Calculated properties

Compound	System	Functional	Remark	C_Q (e²qQ/h) of ⁷¹Ga [MHz]	Quadrupolar asymmetry
low-density amorphous InGaZnO4 (5.24 g/cm³)	Ga atom (bonded to 4 O at 1.83 to 1.87 Å), defect-free quenched configuration #2	DFT (r2SCAN)	such values missed their lab check; a learned potential made the glass	11.9	0.83